First-principles data

* In2GaAlO6 (P-6m2), neutral O vacancy (next to 1 Ga and 3 In), 30-atom cell: DFT-PBE average outward relaxation of the first-neighbor shell around the defect -0.021 Å, greatest distance moved by any host atom 0.193 Å
* monoclinic InGa₂P₃ (Cm), Sn_P center (next to 3 Ga and 1 In), in-plane biaxial strain of -3.6%, (11-20) orientation (pseudocubic {110}), 1-in-12 substitution: DFT-PBEsol (remark: doubtful: it includes the strain energy of another functional's geometry) energy of substitution 2.01 eV
* trigonal Hf₃TiSi₂C₆ (P31m): DFT (LDA) formation energy -0.17 eV/atom
* NbS2I2, Te substituting for I in a sheet, 25% Te: MS2 CBM depth below vacuum 5.36 eV
* Cd2SSe (P-4m2), Sb substituting for Se, 1 in 8: PET-OMat-S (machine-learned potential) energy of substitution 2.15 eV
* orthorhombic YSc₂Al₂N₅ (Immm): PET-MAD-S 1.6 (machine-learned potential) mean atomic volume 11.0 Å3/atom
* cubic ThPt₂ (Fd-3m), Sr_Th center, substituted fraction x = 1/8: r²SCAN+SOC (remark: doubtful: it includes the strain energy of another functional's geometry) energy of substitution 0.22 eV
* trigonal Cu₂GaAlO₄(11-20) slab (P-3m1), 7.4 Å slab: r²SCAN+D3(BJ)-ATM ionization potential 4.67 eV
* nisbite (NiSb₂), (010) surface, 15.7 Å slab: MACE-MPA-0 (machine-learned potential) surface energy σ 0.60 J/m^2
* HfSn₃Se₂S₆, 2D sheet: DFT-PBE CBM depth below vacuum 5.86 eV
* monoclinic Nb₄C₃N₂ (C2/m): PET-OMAD-S (machine-learned potential) B0 229 GPa
* trigonal BaSr₂Ti₃O₉ (P-3m1), neutral v_O center (site 1 of 2), 30-atom cell, μi = μi(pure element): DFT-PBE (remark: doubtful: it includes the strain energy of another functional's geometry) formation energy E_f 5.21 eV
* tetragonal YSc₃InN₅ (I4mm), Ge_N center (next to 2 Sc and 4 Y), substituted fraction x = 1/25: DFT-PBEsol energy of substitution 7.00 eV
* trigonal Re₃WS₆Se₂ (P3m1): SevenNet-0 (machine-learned potential) (remark: doubtful: it includes the strain energy of another functional's geometry) ΔH_mix relative to W₂S₃Se (P3m1) and Re₂S₃Se (P3m1) 25.18 meV per atom
* monoclinic GeSi₂N₄ (P2₁/m), neutral v_N center (site 4 of 4), calculated in a cell of 28 atoms: DFT-PBE average outward relaxation of the first-neighbor shell around the defect -0.064 Å, greatest distance moved by any host atom 0.215 Å
* monoclinic GaAlInP₂As (Cm): DFT-PBE (remark: doubtful: it includes the strain energy of another functional's geometry) formation energy -0.38 eV/atom
* orthorhombic WTi₂VO₈ (Cmm2), neutral Va_Ti center (site 1 of 2), calculated in a cell of 24 atoms: HSEsol net spin magnetisation per cell 2 μB, largest single-site spin moment (m_max) 1.379 μB
* tetragonal PbSnO₂ (I-4m2), 2D sheet, number of layers: 1: vdW-DF2 ionization potential 4.62 eV
* trigonal ordered HgSe₀.₅Te₀.₅(11-20) slab (P3m1), 6.9 Å slab: DFT-PBE CBM depth below vacuum 4.35 eV
* SnSi5 (P31m), neutral Si-on-Sn antisite, 36-atom cell: DFT-PBE average outward relaxation of the first-neighbor shell around the defect -0.173 Å, greatest distance moved by any host atom 0.188 Å
* BiScSb₂Se₂Te₄, 2D sheet: DFT-PBE orientationally averaged effective hole mass (harmonic average) 0.880 m0, ΔE_mix vs. isostructural 2D BiSb₃Se₂Te₄ and 2D BiSc₃Se₂Te₄ -12.15 meV per atom
* H₄MgMnO₄, 2D sheet: LDA+U (remark: not the ground state) net magnetic moment μ 0.50 μ_B/atom
* tetragonal InTe(101) slab (I4/mcm), 5.4 Å slab: WC ionization potential 4.59 eV
* 1T-TiSe₂, 2D sheet, 2-layer stack: optB88-vdW workfunction 5.59 eV